| Compound | Space group | System | Method | Remark | Result |
|---|---|---|---|---|---|
| amorphous phase of CaMgSi2O6 | - | one H2O molecule, at one cell's lowest site, centred 2.2 Å from the nearest atom of the undisturbed glass, closest contact H to O 1.43 Å, at rest | r2SCAN+rVV10 | a learned potential made the glass; for the intact gas, which may also react with the glass | harmonic wavenumber of the guest with the glass held still (highest mode) 3670 cm-1; harmonic wavenumber of the guest with the glass held still (2nd highest mode) 2450 cm-1; harmonic wavenumber of the guest with the glass held still (3rd highest mode) 1470 cm-1; harmonic wavenumber of the guest with the glass held still (4th highest mode) 1160 cm-1; harmonic wavenumber of the guest with the glass held still (5th highest mode) 810 cm-1; harmonic wavenumber of the guest with the glass held still (6th highest mode) 660 cm-1 |
| gaseous Mo(NtBu)Me2 | - | name: (tert-butylimido)dimethylmolybdenum | G0W0@ωB97X-D3(BJ)//ωB97X-D3(BJ) | not checked against measurements | binding energy of occupied level 13 (counted from the highest, with levels of like energy grouped) 13.6 eV; binding energy of occupied level 14 (counted from the highest, with levels of like energy grouped) 14.0 eV; binding energy of occupied level 15 (counted from the highest, with levels of like energy grouped) 15.3 eV; binding energy of occupied level 16 (counted from the highest, with levels of like energy grouped) 15.6 eV; binding energy of occupied level 17 (counted from the highest, with levels of like energy grouped) 17.7 eV; binding energy of occupied level 18 (counted from the highest, with levels of like energy grouped) 21.2 eV |
| the gas-phase ligand exchange CuI + Al(N(CH3)2)3 → Cu(N(CH3)2) + Al(N(CH3)2)2I | - | - | collision-limit rate theory on PW6B95-D3(BJ)//ωB97X-D3(BJ) | not checked against measurements; no saddle was found, and the real rate may be far lower; the pair may be trapped as a complex | log10 of an upper bound on the rate constant in cm³ molecule⁻¹ s⁻¹ (100 °C, high-pressure limit) -25.0; log10 of an upper bound on the rate constant in cm³ molecule⁻¹ s⁻¹ (200 °C, high-pressure limit) -21.3; log10 of an upper bound on the rate constant in cm³ molecule⁻¹ s⁻¹ (300 °C, high-pressure limit) -18.9; log10 of an upper bound on the rate constant in cm³ molecule⁻¹ s⁻¹ (400 °C, high-pressure limit) -17.2 |
| amorphous In-Zn oxide (In:Zn = 1:5) | - | Zn atom (bonded to 4 O; 3.78 Å from the defect) at an O vacancy holding one H (charge -1; as H on metal; the missing O was bonded to 1 In and 3 Zn; nearest metals Zn at 1.7 Å, Zn at 1.9 Å, In at 2.1 Å, Zn at 2.6 Å and Zn at 2.9 Å) | r2SCAN | such values missed their lab check; a learned potential made the glass; it may ionize in a larger cell; metals trap two of the electrons, and in HSE06 such forms are almost never as stable as charge +1 | quadrupole coupling C_Q of ⁶⁷Zn 11.7 MHz; field-gradient asymmetry η 0.71 |
| amorphous In-Ga-Zn-O (In:Ga:Zn = 3:1:1) | - | In atom (bonded to 5 O; 3.31 Å from the defect) at an O vacancy holding one H (charge +1; as H on metal; the missing O was bonded to 2 In, 1 Ga and 1 Zn; nearest metals Ga at 1.8 Å, Zn at 2.3 Å, In at 2.6 Å, In at 2.9 Å and In at 3.1 Å) | r2SCAN | not checked against measurements; a learned potential made the glass; without the cell's charged background, about 0.2 eV higher per unit of positive charge; with the core hole its sign may differ | initial-state In 1s binding-energy shift (relative to its element's mean in the defect-free film) 0.12 eV; initial-state In 1s binding-energy shift (relative to the same atom without the defect) 0.18 eV |
| monoclinic HfO2 | P21/c | Lu on Hf's site next to S on O's site, in its lowest form at each charge | HSE06 | not checked against measurements | lowest principal value of the elastic dipole (positive if it expands the crystal) (charge -1, Fermi level at the valence band top) 0.5 eV; middle principal value of the elastic dipole (positive if it expands the crystal) (charge -1, Fermi level at the valence band top) 15.3 eV; highest principal value of the elastic dipole (positive if it expands the crystal) (charge -1, Fermi level at the valence band top) 29.2 eV |
| surface reaction N2H4* → NH2NH* + H* over Ir(111) in the presence of 3.1 adsorbed acac groups per nm² | - | 1.61 nm² cell, acac: acetylacetonate | harmonic transition-state theory on rev-vdW-DF2 | this method missed its lab check on clean surfaces' barriers; the layer rearranges into a higher form than its reference, and a lower one may exist; the layer has a lower arrangement that the search missed; the barrier may be too high, as the path starts above the reactants' lowest state; the search may have missed a lower arrangement of the layer | log10 of the forward rate constant in s⁻¹ (200 °C) 5.4; log10 of the forward rate constant in s⁻¹ (300 °C) 6.8; log10 of the forward rate constant in s⁻¹ (400 °C) 7.8 |
| uncovered (10-10) surface of hexagonal wurtzite-type ZnO | - | ordered monolayer of the carboxylic acid C7H5F9O2 (R-COOH → RCOO* + H*, R = 1H,1H,2H,2H-perfluorohexyl, H* on a surface anion), 1.99 molecules per nm², 1 per cell | rev-vdW-DF2 | not checked against measurements | reaction energy per molecule (from the uncoated surface and the gas, negative if favourable) -2.90 eV; reaction energy per area (from the uncoated surface and the gas, negative if favourable) -5.8 eV/nm² |